DFT results

Ni3RhGe4 (Pm, No. 6) was studied in DFT (r2SCAN), where its mean Bader charge (Ni) equals -0.13 e, its mean Bader charge (Rh) equals -0.51 e and its mean Bader charge (Ge) equals 0.23 e.
Ba3Ag4Al7 (C2/m) was studied in DFT (r2SCAN), where its plasma frequency equals 3.03 eV, its rms Fermi velocity equals 4.69 ×10⁵ m/s, its resistivity times mean free path equals 27.1 ×10⁻¹⁶ Ω m², its lowest plasma frequency equals 2.12 eV, its highest plasma frequency equals 4.02 eV and its resistivity times mean free path along best axis equals 17.5 ×10⁻¹⁶ Ω m².
RhPt12In3 (P4/mmm) was studied in DFT (r2SCAN), where its shear modulus equals 66.3 GPa, its Young's modulus equals 181 GPa, its Poisson ratio equals 0.37, its density equals 18.2 g/cm³, its hydrostatic bulk modulus equals 228 GPa and its universal anisotropy index equals 0.29.
FeZnGe4 (I4/mcm) was studied in DFT (r2SCAN), where its volume equals 15.5 Å³/atom.